First-principles data

compound, symmetry, case, method, remark, isotropic ⁹¹Zr hyperfine coupling a [MHz]
monoclinic zirconia, No. 14, "F–F defect pair (F_i–F_O), charge +1, spin 1/2, on the O site with 3 Zr at a mean 2.09 Å, about C1 symmetry, nucleus: Zr with 7 O at 2.05 to 2.27 Å, 3.53 Å from the atom with the most spin", DD-PBE0 on HSE06 geometries, the isotropic part is numerically unsure by about 3 MHz; the isotropic part lacks core polarization, 1.60